Simulation summary

[DFT-PBEsol] intermetallic VCrFe2 (F-43m, no. 216), ruthenium dopant on an iron site (Ru(Fe)) (next to 4 Cr and 4 Fe), doped with 12.5% ruthenium: unit-cell parameter a = 5.676 Å, average of the 8 shortest interatomic distances from the doping site = 2.492 Å, volume change per atom = 2.374 %
[OFR2] intermetallic Nb6WAl (Pm-3, no. 200), cadmium dopant on an aluminum site (CdAl), 1 of 4 replaced: ΔE_sub = 1.5 eV
[DFT-r2SCAN] ordered Sn0.125Ge0.625Si0.25 (Pmm2, no. 25), lead dopant on a tin site (PbSn), 1 of 4 replaced: unit-cell parameter a = 4.054 Å, b lattice parameter = 8.102 Å, lattice parameter c = 5.741 Å, average of the 4 shortest interatomic distances from the doping site = 2.642 Å, volume change per atom = 0.535 %
[DFT-PBEsol] β-cristobalite SiO2 (I-42d, no. 122), neutral missing oxygen atom (VO), 24-atom host supercell: mean outward displacement of first-shell atoms from the defect site = -0.320 Å, largest atomic shift in the host crystal = 0.719 Å
[DFT-PBEsol] Cs2NaVF6 (R-3m): unit-cell parameter a = 6.225 Å, lattice parameter c = 30.34 Å; vs experiment: a = 6.267, c = 30.4 Å (12L elpasolite, Cs2NaCrF6 type)
[AM05] iron silicide Fe11Si5 (Pm-3m, no. 221), gold dopant on a silicon site (AuSi) (site 2 of 3), 1 of 10 replaced: electronic density of states near the Fermi level (within about 0.4 eV) = 0.966 states/eV per atom, degree of spin polarisation around E_F = -6.53 %, total magnetic moment per cell = 33.44 μ_B, maximum local spin moment = 2.657 μ_B
[DFT-PBEsol] tin platinum oxide SnPtO4 (Cmmm, no. 65): frequency of the lowest Γ-point optical mode (negative values denote imaginary frequencies) = -84.12 cm-1
[DFT-r2SCAN] potassium lithium fluoride KLi2F3 (I4/mmm, no. 139), neutral missing lithium atom (VLi), 54 atoms per supercell, pure elements as reference: energy of formation = 6.9 eV